| crystal | space group | case | theory | result |
|---|---|---|---|---|
| full-Heusler MnFe$_2$Si | - | [110]–[001] shear strain: +3.6% | MACE-MPA-0 (machine-learned potential) | wavenumber of the lowest-lying optical phonon at the Brillouin zone centre (negative if imaginary) 188.4 1/cm |
| BiVO$_4$ | C2/m | - | HSE | wavenumber of the lowest-lying optical phonon at the Brillouin zone centre (negative if imaginary) -90.78 1/cm |
| InGa$_4$P$_2$Sb$_3$ | R3m | - | PET-MAD-S 1.6 (machine-learned potential) | wavenumber of the lowest-lying optical phonon at the Brillouin zone centre (negative if imaginary) 35.38 1/cm |
| LiHg$_2$BSe$_4$ | I-4 | (001) plane strained biaxially by +1.5% | r²SCAN | wavenumber of the lowest-lying optical phonon at the Brillouin zone centre (negative if imaginary) 27.82 1/cm |
| BaZnO$_2$ | Cmcm | at 15 gigapascals | GGA-PBEsol | wavenumber of the lowest-lying optical phonon at the Brillouin zone centre (negative if imaginary) 109.1 1/cm; directionally averaged lattice thermal conductivity κ$_L$ at 300 K 8.258 W/mK; direction-averaged lattice contribution to the thermal conductivity at 300 K with every element isotopically pure 8.354 W/mK |
| monoclinic ordered Ba0.5Ca0.5C2N2S2 | C2 | - | r²SCAN | wavenumber of the lowest-lying optical phonon at the Brillouin zone centre (negative if imaginary) 37.91 1/cm |
| ZrSn2S5Se | P3m1 | +0.8% biaxial strain in the (0001) plane | HSE06+D3(BJ) | wavenumber of the lowest-lying optical phonon at the Brillouin zone centre (negative if imaginary) 26.87 1/cm |
| ZrRhPdCu | Pmmm | - | PET-OMat-S (machine-learned potential) | wavenumber of the lowest-lying optical phonon at the Brillouin zone centre (negative if imaginary) 137.3 1/cm |
| Mg3Zn3SnO8 | C2/m | - | rigid-ion Morse (force field) | wavenumber of the lowest-lying optical phonon at the Brillouin zone centre (negative if imaginary) 74.90 1/cm |
| InAl4P3As2 | Imm2 | -3.6% biaxial strain in the (001) plane, other dimensions held | GFN1-xTB (tight binding) | wavenumber of the lowest-lying optical phonon at the Brillouin zone centre (negative if imaginary) 33.61 1/cm |
| Cu4S3O | I-42m | at 7.5 GPa | r²SCAN | wavenumber of the lowest-lying optical phonon at the Brillouin zone centre (negative if imaginary) 87.91 1/cm |
| SnPt$_2$Se$_6$ | P-3m1 | at 8 gigapascals | rVV10 | wavenumber of the lowest-lying optical phonon at the Brillouin zone centre (negative if imaginary) 43.85 1/cm |
| CsHF | C2/m | - | r²SCAN | wavenumber of the lowest-lying optical phonon at the Brillouin zone centre (negative if imaginary) 34.36 1/cm; mean electronic dielectric constant ε$_∞$ 2.060; static refractive index n(0) averaged over directions 1.435 |
| infinite-layer SrCuO2 | P4/mmm | +0.8% biaxial strain in the (001) plane | LDA | wavenumber of the lowest-lying optical phonon at the Brillouin zone centre (negative if imaginary) 152.7 1/cm |
| ZnAl3 | P-6m2 | - | HSE | wavenumber of the lowest-lying optical phonon at the Brillouin zone centre (negative if imaginary) 41.67 1/cm |
| Mg$_2$SeTe | I-42d | (001) plane strained biaxially by -1.2% | r²SCAN | wavenumber of the lowest-lying optical phonon at the Brillouin zone centre (negative if imaginary) 65.58 1/cm; mean electronic dielectric constant ε$_∞$ 4.672; static refractive index n(0) averaged over directions 2.162; birefringence Δn (n$_e$ − n$_o$) 0.010 |